Calculated properties

We ran r2SCAN on the point defect C_N in ScAlN₂ (space group #166) (1 in 14) (remark: doubtful: it includes the strain energy of another functional's geometry) and found that its substitution energy E_sub is 4.34 eV.
We ran PBE on the point defect Co_Ga (site 1 of 2) in InGa₂AlO₆ (space group #8) (1 in 6) (remark: doubtful: it includes the strain energy of another functional's geometry) and found that its substitution energy E_sub is 2.74 eV.
We ran LDA on the point defect As_Si (next to 2 Si, 4 Ti and 2 Zr) in ZrTi₃Si₈ (space group #38) (1 in 24) (remark: doubtful: it includes the strain energy of another functional's geometry) and found that its substitution energy E_sub is 0.32 eV.
We ran PBE on Ni substituting for Be in antifluorite Be2B (space group Fm-3m) (1 in 32) (remark: doubtful) and found that its substitution energy E_sub is -0.30 eV.
When the point defect Mn_Ti (site 3 of 3) in Ti₃VAl₂C₂ (space group #156) (1 in 12) is calculated with r2SCAN+rVV10, the substitution energy E_sub is 1.43 eV.
When the point defect O_N in MoN (space group #194) (1 in 16) is calculated with PBEsol, the substitution energy E_sub is -0.31 eV.
We ran PET-OMat-S (machine-learned potential) on the point defect Ge_As in Mg₂AgCuAs₂ (space group #115) (1 in 8) and found that its substitution energy E_sub is 0.55 eV.
When the point defect Pb_Mg (4-fold site) in Mg₂AuZnSn₂ (space group #160) (1 in 8) is calculated with PET-OMat-S (machine-learned potential), the substitution energy E_sub is 0.82 eV.
When the point defect Al_Si in SiC (space group #160) (under -1% of biaxial strain in the (111) plane, 1 in 16) is calculated with PBEsol+D3(BJ) (remark: doubtful: it includes the strain energy of another functional's geometry), the substitution energy E_sub is 1.88 eV.
We ran PBE on the point defect Mg_Ga in In₂GaSb₂As (space group #8) (1 in 6) and found that its substitution energy E_sub is 0.17 eV.
We ran PBEsol on N substituting for C in Si2CGe (space group P-4m2) (1 in 8) and found that its substitution energy E_sub is -0.41 eV.
When the point defect Si_Ge in BaHgGeSe₄ (space group #40) (1 in 4) is calculated with PBE, the substitution energy E_sub is -0.56 eV.
We ran SCAN on the point defect Si_P (site 4 of 5) in Ga₄AlP₅ (space group #8) (1 in 15) (remark: doubtful: it includes the strain energy of another functional's geometry) and found that its substitution energy E_sub is 2.68 eV.
When Pt substituting for Ni in CoNiCu4 (space group R-3m) (1 in 4) is calculated with PBEsol, the substitution energy E_sub is -0.36 eV.
When N substituting for S (site 3 of 3) in W2S3Se (space group P3m1) (1 in 12) is calculated with r2SCAN+D3(BJ)-ATM, the substitution energy E_sub is 1.69 eV.
When the point defect Ag_Ni in Ni (space group #225) (1 in 27) is calculated with PET-OMat-S (machine-learned potential), the substitution energy E_sub is 1.17 eV.